DFT results

[r2SCAN] SrGa2As2 (P2/m): modulus of rigidity = 41 GPa, tensile modulus = 99 GPa
[r2SCAN+rVV10] ScGaO3 (P63cm): K_0 = 202 GPa
[revTPSS] Mo2Si (I4/mcm): density ρ = 8.53 g cm⁻³, density of states at the Fermi energy = 0.77 per eV per atom
[HSE06] α-LiAlH4: calculated VBM–CBM gap = 5.7 eV
[HSE06] HgAl2O4 (Fd-3m): calculated VBM–CBM gap = 2.9 eV
[PBEsol] Ga2Al4O9 (P-3c1): K_0 = 235 GPa
[revTPSS] Nb2WMo (Immm): atomic volume = 16 Å^3/atom
[r2SCAN] SrCu2Al3 (P6/mmm): magnetic moment per atom = 0.0 μ_B/atom
[r2SCAN] cubic antiperovskite Ca3SbN: calculated VBM–CBM gap = 0.8 eV
[r2SCAN] Ti3Co4Zn (R-3m): K_0 = 167 GPa
[r2SCAN] U2Al (C2/m): current spin polarization (I_maj − I_min)/(I_maj + I_min) = 0.00 %, ħω_p (minimum over directions) = 2.46 eV, highest Drude plasma frequency along any direction = 3.45 eV, resistivity × mean free path (ρλ) = 13.4 10⁻¹⁶ Ω m², minimum ρλ over the transport axes = 9.7 10⁻¹⁶ Ω m², highest ρλ among the transport axes = 18.8 10⁻¹⁶ Ω m²
[r2SCAN] Sc3MgIr4 (R-3m): density ρ = 11.97 g cm⁻³, ΔE vs. competing phases = -1 meV/atom, cohesive energy = 6.25 eV/atom, density of states at the Fermi energy = 0.36 per eV per atom